Computed values

Calculations on NbInF3 (Pm-3m) with r2SCAN yield a density of states within about 0.2 eV of the Fermi energy of 1.324 states/eV per atom. With r2SCAN, we obtain for HgS5SeZn5 (P3m1) a computed direct gap Eg,dir of 1.405 eV. Calculations on C8H12S4 (P-1) (at 4.5 GPa) with PET-OMat-S+D3(BJ) (machine-learned potential) yield an average volume per atom of 8.4 Å3/atom. With SCAN, we obtain for indium phosphide (P63/mmc) a density of states within about 0.2 eV of the Fermi energy of 0.321 states/eV per atom and a Fermi-surface average of vF of 6.385 10⁵ m/s. With PBEsol+SOC, we obtain for Al2FeRh (P4/mmm) a net magnetization of 0.10 Bohr magnetons per atom. Calculations on YSi2 (P6/mmm) (-2% uniaxial strain along [0001]) with HSE06 yield a computed band gap of 0.00 eV. Measurements on unstrained YSi2 (phase not stated) find a band gap of 0 eV (metallic, no gap). Calculations on CaGe3Te4 (Pm) with r2SCAN yield an E_form of -0.46 eV per atom. Calculations on CoNi2Si5W (Imm2) with PET-OMat-S (machine-learned potential) yield a lowest zone-center optical phonon frequency (negative if imaginary) of 93.47 cm-1. With MACE-MPA-0 (machine-learned potential), we obtain for As4In6NP (Pm) an E_form of -0.13 eV per atom. Calculations on C12H14Ru (P212121) (at 4.5 GPa) with HISS yield a computed direct gap Eg,dir of 4.316 eV. With PBEsol, we obtain for O12WY6 (R-3) (remark: doubtful) a direction-averaged hole mass mh (harmonic mean) of 2.103 m_0. Calculations on PtTi7 (Fm-3m) with PET-OMAD-S (machine-learned potential) yield a lowest zone-center optical phonon frequency (negative if imaginary) of -25.18 cm-1. Calculations on Mg3Nb2O8 (C2/m) with HSE06 yield a computed direct gap Eg,dir of 6.215 eV. Calculations on As5Ce (P21/m) (at 3 GPa) with HISS yield a net magnetization of 0.17 Bohr magnetons per atom. Calculations on F3Rn (P21/c) with rVV10 yield an electron effective mass of 1.32 m_0. Calculations on cinnabar (mercury sulfide) (P3221) (+1.5% biaxial strain in the (11-20) plane, other dimensions held) with HSE06+D3 (remark: doubtful: two programs disagree under rev-vdW-DF2) yield a computed direct gap Eg,dir of 2.714 eV. In the lab, unstrained HgS (P3121) shows a band gap of 2.1 eV (red form). With PBEsol, we obtain for AsCa2Pd3 (R-3m) an E_form of -0.79 eV per atom. Calculations on Au3Ba2GaIn4 (P-4m2) (-0.5% biaxial strain in the (100) plane) with r2SCAN yield a density of states within about 0.2 eV of the Fermi energy of 0.508 states/eV per atom and a mean in-plane stress σ∥ (positive = tensile) of -0.495 GPa. Calculations on B2C8CdN8 (P-3m1) with rev-vdW-DF2 yield a K0 of 17 GPa. Calculations on AlAuCd2Te4 (I-42m) (on the lattice of AgCd2AlTe4) with PBEsol yield a computed direct gap Eg,dir of 0.345 eV. With PBEsol, we obtain for La2Ti2HfZrPt4 (C222) (on the lattice of La2Sc2HfZrPt4) a density of states within about 0.2 eV of the Fermi energy of 0.820 states/eV per atom, a Hill-averaged shear modulus GH of 36.27 GPa, a modulus of elasticity (Hill average) of 97.57 GPa, a Poisson's ratio from the Hill-averaged bulk and shear moduli of 0.345, a polycrystalline longitudinal sound velocity of 3.810 km s⁻¹ and a shear sound speed (polycrystalline) of 1.854 km s⁻¹. With HSE06, we obtain for Cl2HNa (Pnnm) (+1.5% uniaxial strain along [010]) a mean ε_trans of -0.465 %. Calculations on Hf2NiSi4Ta (Pmm2) with LDA yield a density of states within about 0.2 eV of the Fermi energy of 0.515 states/eV per atom. Calculations on GaNb2O8Sc (P-1) (+4.5% biaxial strain in the (010) plane) with PBEsol yield an average volume per atom of 11.6 Å3/atom.